DFT results

[MACE-MPA-0 (machine-learned potential)] LaGeTeO6 (P312): formation energy = -2.08 eV/atom
[GGA-PBEsol] CsRbF4 (C2/m): volume = 18.8 Å³/atom
[GGA-PBEsol] cubic lead hafnate (Pm3̄m): electron effective mass = 0.26 m_e
[LDA] Zr2RuSi3 (P63/mmc) (remark: doubtful: it includes the strain energy of another functional's geometry): formation energy = -0.83 eV/atom
[GGA-PBEsol] MnLi₂GeSe₄ (I4̄2m), 120° spin spiral: largest spin moment on one atom = 4.038 μB, energy relative to the parallel start = -17.59 meV per Mn atom
[r²SCAN] Fe₄CuV₅ (P4/mmm) (remark: doubtful: it relaxed to a cell whose proportions differ from the given one's by over 8%): volume = 12.9 Å³/atom
[HSE] Al₃CuAs₂Se₂ (P4̄m2): volume = 22.4 Å³/atom
[r²SCAN+D3(BJ)] C6ClI2N3O6 (C2) (remark: doubtful): electron effective mass = 5.13 m_e
[CHGNet 0.3.0 (machine-learned potential)] NiCo₃ (Pm3̄m), at p = 8 GPa: volume = 10.3 Å³/atom
[BEEF-vdW] Mo₃HfSe₂Te₆ (P3m1): volume = 26.7 Å³/atom
[GGA-PBEsol] Sn₄Si₇C (P3m1): density of states within about 0.4 eV of the Fermi level = 0.175 states/eV per atom
[r²SCAN] TaVGe (I4/mmm) (remark: doubtful: the cell is unstable against strain in DFT): shear modulus (Hill average) = 35.44 GPa, Young's modulus (Hill average) = 99.38 GPa, elastic constant C11 = 187.7 GPa, elastic constant C12 = 184.8 GPa, elastic constant C13 = 106.8 GPa, elastic constant C33 = 365.8 GPa
[r²SCAN+D3(BJ)-ATM] Cs2CaZn2S4 (C2/m), +2% uniaxial strain along [010] (remark: doubtful): electron effective mass = 0.51 m_e
[rVV10] C2H6Mg (P21/c): hole mass (harmonic mean over directions) = 1.939 m_e
[LDA] UIrSb (F-43m): density of states within about 0.2 eV of the Fermi level = 2.248 states/eV per atom, mean Fermi velocity = 0.683 10⁵ m/s, spin polarisation near the Fermi level = 79.45 %, largest spin moment on one atom = 1.871 μB
[SevenNet-0+D3(BJ) (machine-learned potential)] WMnAg₂O₆ (R3): volume = 12.9 Å³/atom